With DFT (r2SCAN), we obtain for hydrogen interstitial (H_i) in amorphous In-Zn oxide with In:Zn = 5:1 (charge +1, as a hydroxyl whose O is bonded to In at 2.27 Å, In at 2.39 Å, In at 2.43 Å, with the next O 2.01 Å from H) (remark: a learned potential made the glass; this method's wavenumbers just missed their lab check) a harmonic ν(O-H) of 3527 cm-1, an O–H bond length of 0.976 Å and a q_Bader(H) of 0.57 e.